First-principles data

interstitial O in a stack of amorphous Al2O3 between Mo(110) electrodes (8.8 Å from the electrode's outer plane at interface 1, in the amorphous Al2O3, 8.9×10¹³ per cm²) was studied in LAK (remark: one site in one model; includes another atom's leaving its site; unstable Bader basins), where its electron transfer to the electrode from the defect (QTAIM/Bader), number of electrons equals -0.81 and its Q_Bader(O) equals -1.73 e.
Within LAK, oxygen vacancy defect in a monoclinic-phase ZrO2(010) capacitor with top and bottom TiN(001) electrodes and 5.5 more oxygen atoms per nm² (in m-ZrO2, 4.4 Å from the outermost atomic plane of the electrode at interface 1, coordinated by 4 Zr, 9.2×10¹³ cm⁻²) (remark: one site in one model; only metastable here) is found to have an electron transfer to the electrode from the defect (QTAIM/Bader), number of electrons of 0.40.